Compound, Symmetry, Case, Theory, Formation energy per atom [eV/atom]
LuAg₃Sb₂, P4/nmm, spin-restricted, r2SCAN+rVV10, -0.38
CaCuZnMnSe₄, P3m1, -, r²SCAN, -1.03
NaFeO(SeO3), Pbca, -, r2SCAN+U+rVV10, -1.47
MnInMoO₄, Imma, -, r2SCAN+U, -1.92
BaMg₃O₄, P4/nmm, -, r²SCAN, -2.88
ZrAg₄As₃, Cm, -, r2SCAN+rVV10, -0.33
Y3BiO6, Pca21, -, r2SCAN+rVV10, -3.25
Cu2Fe2WS5, P1, -, r2SCAN+rVV10, -0.50
NiGeWO₆, P321, -, r2SCAN+U, -1.84
Sr₅Bi₆NiO₁₂Br₆, Amm2, -, r2SCAN+rVV10, -2.00
Co₄Sn₅, Cmcm, -, r²SCAN, 0.13
ScMoSbO₆, P2₁, -, r2SCAN+rVV10, -2.46
Ti₃VN₄, P6₃/mmc, spin-restricted, r²SCAN, -1.72
RuIrO₅, P2₁/c, -, r2SCAN+rVV10, -0.90
Ba₂MnAlN₃, P2₁, -, r²SCAN, -0.82
Nb₄B, R3̄m, -, r²SCAN, -0.09